Crystal  Case  Method  Remark  BE(Hf 4f7/2) relative to E<sub>vac</sub> of the surface prior to adsorption (single-line experimental calibration) [eV]
aminated (001) surface of monoclinic HfO<sub>2</sub> with 3.8 bridging NH<sub>2</sub> and 3.8 bridging OH groups per nm²  surface Hf atom (bonded to 6 O, and to O of the adsorbate; 1.6 Å below the adsorbate-free surface's top heavy atom) beside reacted acetylacetone (enol) (split into C5H7O2 (on Hf) and H (on N)), at a coverage of 0.95/nm²  PBEsol ΔSCF on r2SCAN+rVV10 geometries  its lab check passed, but had no case like this; the surface is metastable, as it has a lower form; its calibration, in a metal, may not carry over; other products may be lower; less sure for a transition metal in a compound  20.48